Relaxed structures from a DFT study of the recoil ejection of Cl from the surface of initially bare amorphous HfO2, then modified (O replaced by 2 Cl: 0.8 per nm²)

They can include metastable forms, forms that only their symmetry keeps from distorting, and reference structures, such as a clean host or a free molecule. Many lattices were held, and may come from another functional. Learned potentials proposed many of the starting structures, and made any amorphous part.

A slab (2 Cl, 6 H, 28 Hf and 58 O atoms), relaxed in r2SCAN with the first 49 atoms held:
94
Lattice="11.0452 0 0 -0.3012 10.8186 0 0 0 25.6" pbc="T T F"
H 3.936 6.808 2
O 4.147 7.473 2.655
H 0.503 1.544 3.021
H 2.618 3.776 3.006
O 1.034 0.885 3.479
O 1.971 3.436 3.627
H 6.892 8.544 3.691
O 1.544 9.102 3.869
O 9.528 8.735 4.066
Hf 3.057 7.979 4.209
H 4.377 10.627 4.22
O 2.018 6.307 4.3
O 4.565 9.685 4.311
O 6.901 8.257 4.61
Hf -0.088 9.996 4.559
O 10.165 4.413 4.75
Hf 2.333 1.742 4.914
O 4.261 1.958 4.916
Hf 1.026 4.792 4.981
H 6.879 6.044 4.958
O 9.872 0.572 5.287
O 6.962 5.309 5.578
O 7.571 2.533 5.751
Hf 8.725 8.243 5.782
O 1.72 0.124 5.932
Hf 5.617 9.168 6.042
O 1.548 3.061 6.13
Hf 8.717 4.309 6.109
O 3.958 7.954 6.117
Hf 5.618 2.347 6.356
O 9.403 6.454 6.389
O 10.53 9.066 6.431
O 5.564 0.263 6.567
Hf 8.797 1.012 6.78
O 7.66 9.826 6.836
O 0.983 5.385 6.872
O 5.046 4.194 6.951
O 6.887 7.56 6.973
O 9.74 2.813 7.216
Hf 6.206 5.764 7.69
O 1.466 8.172 7.661
Hf 0.733 10.249 7.7
Hf -0.152 6.857 7.828
Hf 0.517 3.438 7.92
O 7.726 4.499 7.956
O 4.279 2.079 8.061
O 6.846 1.814 8.203
Hf 3.387 7.977 8.179
O 5.192 9.052 8.168
O 9.931 0.183 8.288
O 4.176 6.147 8.299
O 0.973 1.478 8.358
O 10.334 5.049 8.616
O 2.812 10.19 8.565
Hf 5.127 0.289 8.653
Hf 7.387 8.719 8.738
Hf 4.024 3.97 8.753
O 9.424 8.078 8.837
O 2.054 4.017 9.121
O 6.792 6.896 9.401
Hf 7.485 3.15 9.602
O 5.785 4.45 9.599
O 6.661 10.434 9.579
O 0.477 9.924 9.709
O 0.492 6.828 9.937
Hf 10.75 1.045 10.006
O -0.052 3.118 10.178
O 3.059 8.129 10.244
O 8.746 1.655 10.376
O 4.434 0.22 10.579
O 3.861 2.846 10.591
Hf 10.415 5.148 10.6
O 8.425 4.729 10.673
Hf 2.27 10.066 10.736
Hf 10.291 8.545 10.79
O 7.946 8.663 10.932
Hf 1.952 3.25 10.988
O 3.443 5.287 11.024
O 1.565 1.231 11.08
O 6.352 2.667 11.214
Hf 7.618 6.554 11.181
Hf 7.693 10.763 11.241
O 9.713 10.443 11.396
Hf 2.11 6.774 11.452
Hf 5.079 4.352 11.726
O 9.611 6.784 11.655
O 0.995 4.919 11.79
O 1.039 8.615 11.78
Hf 5.054 1.372 12.144
O 6.284 5.814 12.323
O 6.688 0.357 12.596
O 4.518 3.045 13.084
Cl 3.042 10.607 13.205
Cl 2.991 6.936 13.642
